Computed values

| Compound | Case | Method | Remark | Harmonic wavenumber [cm^-1] |
|---|---|---|---|---|
| SiO2(101) (α-cristobalite, 4.9 single silanols/nm²) | band of the Si-O stretch of OH bonded to Si (mixed with the motion of the slab's own bonds; the higher in wavenumber of 2 such; one mode per cell) at the reacting site after the step O-HfI3* + H2S → O-HfI2(SH)* + HI (earlier: HfI4 binds at O-H and loses I as HI), A_cell = 1.6 nm² | DFT (PBEsol) | such values missed their lab check in r2SCAN+rVV10; the product may have lower forms | 974 |